DFT results

Formula; Symmetry; Functional; D_calc [g/cm³]; Energy above the convex hull of competing phases [meV atom⁻¹]; Cohesive energy [eV/atom]
CaBeZnAs2; P3m1; DFT (r2SCAN); 4.53; 43; 3.36